First-principles data

We ran r²SCAN+U on CoPtO3 [R3c] and found that its maximum local magnetic moment is 2.55 μB, its saturation magnetization is 0.00 T and its E(lowest non-FM order) − E(FM) is -23.5 meV per magnetic atom.
We ran r²SCAN+D4 on (PHClF)(PCl2F) [P1] and found that its cell volume per atom is 22.5 Å³ per atom.
We ran derived from G0W0 from HSE06 on Rb3Sn2HO3 [P-3m1] (start: HSE06) and found that its band gap increase from HSE06 to G0W0 is 1.19 eV.
We ran PBE on NbW2Ni3B3 [Amm2] and found that its cell volume per atom is 10.7 Å³ per atom.